First-principles data

Compound; System; Theory; Remark; Change in n-type Schottky barrier height, ΔSBH_n (positive with rising EWF) [eV]
substitutional Al on the Si site in an a-HfO₂/a-SiO₂ stack between TiN(001) electrodes with an excess of 1.7 O per nm²; 2.9 Å from the electrode's outer plane at interface 2 (with the amorphous SiO2), at a site bonded to 4 O, 8.6×10¹³ per cm²; HSE06; "one site in one model; only its sign was checked against measurements"; 0.50
Y on Hf's site in a stack of monoclinic HfO2(010) between Mo(110) electrodes; 2.6 Å from the electrode's outer plane at interface 1, at a site bonded to 1 Mo + 5 O, 9.4×10¹³ per cm²; PBEsol; "one site in one model; only its sign was checked against measurements"; 0.08
Y on Hf's site in a stack of amorphous HfO₂ between TiN(001) electrodes with 5.2 more O per nm²; 2.8 Å from the outermost electrode layer at interface 1, site with 1 N + 7 O nearest neighbours, areal density 8.6×10¹³ cm⁻²; PBEsol; "one site in one model; only its sign was checked against measurements"; 0.10
Cl_i in an Ru(0001)/a-Al₂O₃/Ru(0001) stack; 2.0 angstrom from the electrode's outer atomic plane at interface no. 1, 10.5×10¹³ per square centimetre; LAK; "one site in one model; only its sign was checked against measurements"; 0.01
Si on Ti's site in a stack of amorphous Al₂O₃ between TiN(001) electrodes with 5.2 more O per nm²; 1.0 Å from the outermost electrode layer at interface 1, site with 5 N + 1 O nearest neighbours, areal density 8.6×10¹³ cm⁻²; PBEsol; "one site in one model; the defect moves or rebonds away from this site; another form of the defect shifts it differently; only its sign was checked against measurements"; -0.21